Calculated properties

r²SCAN gives C6H12PON3 (space group R3m, no. 160) an electronic band gap at the r2SCAN level without SOC of 4.42 eV.

r²SCAN+rVV10 predicts that NH4H2PO3 (space group P21/c, no. 14) has a theoretical Eg of 7.2 eV.

r²SCAN gives La2AuSn2 (space group C2/m, no. 12) a μ0M of 0.068 T and a spin polarization ratio at the Fermi level of -36 %.

r²SCAN gives Sc2IrAu (space group P4/mmm, no. 123) a color coordinate L* of 71, a colour parameter a* of 7, a b* (CIELAB color) of 12 and a chroma (C*ab) of 14.